Crystal	Space group	System	Functional	Result
YTa3O9	Pnma	-	HSE12	theoretical minimum vertical band gap 4.692 eV
Ge3SiC4	P-6m2	+2% uniaxial strain along [11-20]	r2SCAN+rVV10	mean atomic volume 15.3 A^3/atom
C₁₀H₈N₂	P2₁/c	-	HSE06+BSE	binding energy E_bind of the lowest momentum-direct exciton 1.398 eV; excitation energy of the lowest-lying bright excitonic state 2.828 eV; refractive index at λ = 589 nm from the Bethe–Salpeter equation 1.925
BaVAs2O8	C2/m	+0.5% biaxial strain in the (001) plane	r2SCAN	length of lattice vector a 8.250 Å; unit cell dimension b 5.472 Å; length of lattice vector c 7.754 Å; density 4.439 g/cm3; avg. NN distance rNN 1.797 Å; shortest center-to-vertex distance in the V coordination polyhedron 1.867 Å